First-principles data

At the DFT (r2SCAN) level, Zr6IrZn3 [P21/m] shows a Fermi-level density of states g(EF) in the presence of SOC of 0.73 per eV per atom and an atomization energy per atom with SOC of 4.77 eV/atom.

According to r²SCAN+rVV10, PaPbBa2S6 [P21/c, no. 14] has a Fermi-level density of states g(EF) in the presence of SOC of 0.41 per eV per atom.

According to r²SCAN+rVV10, RbAuBi2 [P2/m] has a Fermi-level density of states g(EF) in the presence of SOC of 0.22 per eV per atom.

According to DFT (r2SCAN), SnRh4La2Sb3 [P-4m2, no. 115] has a Fermi-level density of states g(EF) in the presence of SOC of 0.53 per eV per atom.

According to DFT (r2SCAN), AlAu2Ba2 [C2/m, no. 12] has a Fermi-level density of states g(EF) in the presence of SOC of 0.60 per eV per atom.

According to r²SCAN+rVV10, NpPdKTe3 [P21/m, no. 11] has a Fermi-level density of states g(EF) in the presence of SOC of 0.32 per eV per atom.

According to DFT (r2SCAN), Ir8Rh2Co [C2/m, no. 12] has a Fermi-level density of states g(EF) in the presence of SOC of 0.96 per eV per atom and an atomization energy per atom with SOC of 6.04 eV/atom.

According to r²SCAN+rVV10, La4B4ICl4 [C2/m, no. 12] has a Fermi-level density of states g(EF) in the presence of SOC of 0.07 per eV per atom.

At the r²SCAN+rVV10 level, Ca2SnS [R-3m] shows a Fermi-level density of states g(EF) in the presence of SOC of 0.17 per eV per atom.

According to DFT (r2SCAN), Sn2InY5 [I4/mcm, no. 140] has a Fermi-level density of states g(EF) in the presence of SOC of 0.52 per eV per atom.

According to DFT (r2SCAN), FeRh2Pt9 [P4/mmm] has a Fermi-level density of states g(EF) in the presence of SOC of 1.23 per eV per atom and an atomization energy per atom with SOC of 5.23 eV/atom.

At the DFT (r2SCAN) level, LiSrSnN [I4mm] shows a Fermi-level density of states g(EF) in the presence of SOC of 0.21 per eV per atom.